Calculated properties

Q: What does DFT-r2SCAN give for a sheet of SnInSbTe4 (remark: doubtful)?
A: The ionization potential (IP) is 5.32 eV.

Task: estimate the DFT (LDA) result for a two-dimensional structure of ordered GeSe0.5Te0.5 (-1.5% uniaxial strain along a shortest lattice vector) (remark: doubtful).
Answer: ionization potential (IP) 4.17 eV

Q: What does DFT (LDA) give for a sheet of SnSe (+6% biaxial strain in its plane)?
A: The ionization potential (IP) is 5.20 eV.

Task: estimate the DFT-r2SCAN result for a two-dimensional structure of ordered SnSe0.5Te0.5 (-1% biaxial strain in its plane).
Answer: ionization potential (IP) 4.27 eV

Q: What does DFT-PBEsol give for a sheet of Sb2S3 (-1.6% uniaxial strain along a shortest lattice vector)?
A: The ionization potential (IP) is 5.33 eV.

Q: What does DFT (LDA) give for a two-dimensional structure of WSSe (remark: doubtful)?
A: The ionization potential (IP) is 6.03 eV.

Q: What does BLYP give for a two-dimensional structure of CdCl2 (cadmium chloride)?
A: The ionization potential (IP) is 7.93 eV.

Task: estimate the DFT-HSE06 result for a sheet of NpSO5 (+1.2% biaxial strain in its plane).
Answer: ionization potential (IP) 8.41 eV

Q: What does DFT-PBEsol give for a two-dimensional structure of Hf3S4Se2?
A: The ionization potential (IP) is 5.80 eV.

Task: estimate the DFT-r2SCAN result for a two-dimensional structure of VOCl (vanadium(III) oxychloride).
Answer: ionization potential (IP) 5.78 eV

Task: estimate the DFT-r2SCAN result for a two-dimensional structure of AlSe (aluminum monoselenide) (-2% biaxial strain in its plane).
Answer: ionization potential (IP) 6.14 eV

Q: What does HSE12s give for a two-dimensional structure of Ge2Bi2Te5?
A: The ionization potential (IP) is 5.38 eV.

Q: What does SCAN give for a two-dimensional structure of Ga2InTeSe2 (remark: doubtful)?
A: The ionization potential (IP) is 5.45 eV.

Q: What does HSE06+D3(BJ) give for a sheet of Ga4TeSeS2 (+1.5% uniaxial strain along a shortest lattice vector) (remark: doubtful)?
A: The ionization potential (IP) is 6.20 eV.

Task: estimate the DFT-PBEsol result for a two-dimensional structure of Ge2Bi2Se5 (+0.5% biaxial strain in its plane).
Answer: ionization potential (IP) 5.46 eV

Task: estimate the DFT (LDA) result for a two-dimensional structure of BiSb3SeTe5 (+1% uniaxial strain in its plane, at right angles to a shortest lattice vector) (remark: doubtful).
Answer: ionization potential (IP) 5.33 eV

Task: estimate the DFT-r2SCAN result for a two-dimensional structure of ordered Sb2S1.5Se1.5 (+4% biaxial strain in its plane) (remark: doubtful).
Answer: ionization potential (IP) 5.88 eV

Task: estimate the DFT-r2SCAN result for a two-dimensional structure of PbI2 (lead iodide) (+1% biaxial strain in its plane).
Answer: ionization potential (IP) 6.75 eV

Task: estimate the BLYP result for a sheet of CdBr2 (+1% uniaxial strain in its plane, at right angles to a shortest lattice vector).
Answer: ionization potential (IP) 7.20 eV

Task: estimate the rev-vdW-DF2 result for a sheet of HfS2.
Answer: ionization potential (IP) 6.66 eV

Q: What does DFT (LDA) give for a two-dimensional structure of MoSSe (remark: doubtful)?
A: The ionization potential (IP) is 6.25 eV.

Task: estimate the DFT-r2SCAN result for a sheet of Al2TeSe (remark: doubtful).
Answer: ionization potential (IP) 5.71 eV

Task: estimate the DFT-r2SCAN result for a two-dimensional structure of As5P (remark: doubtful: it relaxed to a cell whose proportions differ from the given one's by over 8%).
Answer: ionization potential (IP) 4.84 eV

Q: What does DFT-r2SCAN give for a two-dimensional structure of MoW2S6?
A: The ionization potential (IP) is 5.96 eV.

Task: estimate the DFT (LDA) result for a two-dimensional structure of ordered MoS1.5Te0.5 (remark: doubtful).
Answer: ionization potential (IP) 6.28 eV

Task: estimate the DFT-HSE06 result for a two-dimensional structure of GaB3N2P2 (remark: doubtful).
Answer: ionization potential (IP) 5.79 eV

Task: estimate the rev-vdW-DF2 result for a sheet of As2Se3 (+1.2% biaxial strain in its plane).
Answer: ionization potential (IP) 5.34 eV

Q: What does HSE06@PBE give for a two-dimensional structure of ordered ZrS0.5Se1.5?
A: The ionization potential (IP) is 6.22 eV.

Q: What does DFT (LDA) give for a two-dimensional structure of Ge3TeSeS4 (on the lattice of Sn3TeSeS4) (remark: doubtful)?
A: The ionization potential (IP) is 6.30 eV.

Task: estimate the DFT-r2SCAN result for a two-dimensional structure of Al2Si2P3Br3 (remark: doubtful).
Answer: ionization potential (IP) 6.34 eV

Q: What does SCAN give for a two-dimensional structure of GeBiSbTe4 (+2.4% biaxial strain in its plane) (remark: doubtful)?
A: The ionization potential (IP) is 5.46 eV.

Q: What does DFT-PBEsol give for a two-dimensional structure of SnCdSeTe (+1% biaxial strain in its plane) (remark: doubtful)?
A: The ionization potential (IP) is 4.91 eV.